[DD-PBE0 on HSE06 geometries] m-zirconium(IV) oxide, Mg–Cl defect pair (Mg_Zr–Cl_O), charge -2, spin 1/2, on the O site with 3 Zr at a mean 2.09 Å, about C1 symmetry, nucleus: Cl with 1 Mg at 2.35 Å and 2 Zr at 2.48 to 2.53 Å, part of the defect, 2.48 Å from the atom with the most spin: quadrupole coupling eQVzz/h of ³⁵Cl = 9.82 MHz, net spin on the atom (in its Voronoi cell) = 0.011 electrons
[hybrid DFT (HSE06)] 4H-carborundum, Ti–Cl defect pair (Ti_Si–Cl_C), 4H polytype, charge 0, spin 1/2, on the quasi-cubic site of C and the quasi-cubic site of Si, about Cs symmetry, nucleus: Cl with 2 Si at 2.22 to 2.24 Å and 1 Ti at 2.41 Å, part of the defect, 2.41 Å from the atom with the most spin (remark: the ground state is unsure): quadrupole coupling eQVzz/h of ³⁵Cl = 20.1 MHz, field-gradient asymmetry η = 0.66, net spin on the atom (in its Voronoi cell) = 0.026 electrons, net s spin on the atom (in its PAW sphere) = -0.001 electrons, net p spin on the atom (in its PAW sphere) = -0.009 electrons, net d spin on the atom (in its PAW sphere) = 0.010 electrons